perovskite KMgF3 (Pm-3m), +2.4% biaxial strain in the (001) plane; DFT-PBEsol; density 3.036 g/cm³; mean distance to the nearest neighbour 2.174 Å; shortest distance from Mg to its first shell of neighbours 1.971 Å; longest distance from Mg to its first shell of neighbours 2.044 Å; strain normal to the (001) plane -1.256 %; vs experiment: unstrained KMgF3 (perovskite, Pm-3m): density = 3.15 g/cm³ (single crystal, 293 K, bulk density)
TaMo₂ (I4/mmm, No. 139); DFT-PBEsol; density 12.88 g/cm³; mean distance to the nearest neighbour 2.731 Å; lattice constant a 3.170 Å; lattice constant c 9.568 Å; mean distance from the Mo site to its 12 nearest neighbours 2.882 Å
ordered NbAs₁.₅P₀.₅ (Cm, No. 8); DFT-PBEsol; density 7.136 g/cm³; mean distance to the nearest neighbour 2.534 Å; lattice constant a 9.228 Å; lattice constant b 3.338 Å; lattice constant c 7.682 Å; β of the conventional cell 119.7 °
InGa2AlAs4 (I-42m); DFT-PBEsol; density 5.016 g/cm³; mean distance to the nearest neighbour 2.478 Å; lattice constant a 5.768 Å; lattice constant c 11.56 Å; mean distance from the As site to its 4 nearest neighbours 2.501 Å
HfZrW₂N₄ (I-4m2, No. 119); DFT-r2SCAN; density 13.18 g/cm³; mean distance to the nearest neighbour 2.189 Å; lattice constant a 4.451 Å; lattice constant c 8.817 Å; mean distance from the W site to its 6 nearest neighbours 2.210 Å
spinel CdAl2S4 (Fd-3m); DFT-PBEsol; density 3.631 g/cm³; mean distance to the nearest neighbour 2.433 Å; lattice constant a 10.25 Å; mean distance from the Cd site to its 4 nearest neighbours 2.472 Å; vs experiment: density = 3.65 g/cm³ (spinel, phase made at high pressure), a = 10.24 Å (spinel, high-pressure phase made at 4.5 GPa and 400 C)
CsCl-type IrAl; DFT-PBEsol; density 13.60 g/cm³; mean distance to the nearest neighbour 2.590 Å; lattice constant a 2.991 Å; mean distance from the Ir site to its 8 nearest neighbours 2.590 Å; vs experiment: density = 13.709 g/cm³ (X-ray), a = 2.983 Å (CsCl type)
RuAl₂ (P4/mmm, No. 123); DFT-PBEsol; density 5.185 g/cm³; mean distance to the nearest neighbour 2.527 Å; lattice constant a 4.186 Å; lattice constant c 2.834 Å; mean distance from the Ru site to its 10 nearest neighbours 2.589 Å; vs experiment: RuAl2 (Fddd): density = 6.206 g/cm³ (X-ray)
HgZnAs (F-43m); DFT-r2SCAN; density 8.375 g/cm³; mean distance to the nearest neighbour 2.800 Å; lattice constant a 6.466 Å; mean distance from the Hg site to its 4 nearest neighbours 2.800 Å
Ti₂TaNbC₄ (P4/mmm, No. 123); DFT-PBEsol; density 8.270 g/cm³; mean distance to the nearest neighbour 2.175 Å; lattice constant a 3.099 Å; lattice constant c 8.733 Å; mean distance from the Ti site to its 6 nearest neighbours 2.189 Å
cubic BaF₂, +1.5% strain applied along the [110] axis; DFT-PBEsol; density 4.941 g/cm³; mean distance to the nearest neighbour 2.664 Å; shortest distance from Ba to its first shell of neighbours 2.664 Å; longest distance from Ba to its first shell of neighbours 2.685 Å; mean transverse strain -0.468 %; vs experiment: BaF2 (Fm-3m): density = 4.89 g/cm³ (undoped)
Sc4As3P (Pm-3m); DFT-PBEsol; density 4.664 g/cm³; mean distance to the nearest neighbour 2.686 Å; lattice constant a 5.373 Å; mean distance from As to its 6 nearest neighbours 2.686 Å; mean distance from P to its 6 nearest neighbours 2.686 Å
Nb, -1.5% isotropic strain within the (001) plane; DFT-PBEsol; density 8.909 g/cm³; mean distance to the nearest neighbour 2.824 Å; shortest distance from Nb to its first shell of neighbours 2.824 Å; longest distance from Nb to its first shell of neighbours 2.824 Å; strain normal to the (001) plane 1.700 %; vs experiment: unstrained Nb (cubic, Im-3m): density = 8.57 g/cm³ (298 K)
IrSn₂ (Fm-3m, No. 225); DFT-PBEsol; density 11.15 g/cm³; mean distance to the nearest neighbour 2.749 Å; lattice constant a 6.349 Å; mean distance from the Ir site to its 8 nearest neighbours 2.749 Å; vs experiment: a = 6.338 Å (fluorite type)
Cs₂RbBiCl₆ (Fm-3m, No. 225); DFT-r2SCAN; density 3.330 g/cm³; mean distance to the nearest neighbour 3.015 Å; lattice constant a 11.55 Å; mean distance from the Rb site to its 6 nearest neighbours 3.077 Å
Ta (Im-3m, No. 229), +0.5% isotropic strain within the (001) plane; DFT-PBEsol; density 16.96 g/cm³; mean distance to the nearest neighbour 2.845 Å; shortest distance from Ta to its first shell of neighbours 2.845 Å; longest distance from Ta to its first shell of neighbours 2.845 Å; strain normal to the (001) plane -0.571 %; vs experiment: unstrained Ta (cubic, Im-3m): density = 16.6 g/cm³
AlN (F-43m); DFT-PBEsol; density 3.245 g/cm³; mean distance to the nearest neighbour 1.896 Å; lattice constant a 4.378 Å; mean distance from the Al site to its 4 nearest neighbours 1.896 Å; vs experiment: a = 4.37 Å (zincblende); AlN (P63mc): density = 3.3 g/cm³ (ceramic, AlN > 97%)
NaPF6 (Fm-3m), +3% biaxial strain in the (001) plane; DFT-r2SCAN; density 2.302 g/cm³; mean distance to the nearest neighbour 1.694 Å; shortest distance from F to its first shell of neighbours 1.617 Å; longest distance from F to its first shell of neighbours 1.620 Å; vs experiment: unstrained NaPF6 (Fm-3m): density = 2.369 g/cm³ (298 K)
WC-type VN (P-6m2, No. 187); DFT-PBEsol; density 6.470 g/cm³; mean distance to the nearest neighbour 2.041 Å; lattice constant a 2.710 Å; lattice constant c 2.621 Å; mean distance from the V site to its 6 nearest neighbours 2.041 Å; vs experiment: VN (phase not stated): density = 6.13 g/cm³ (cubic)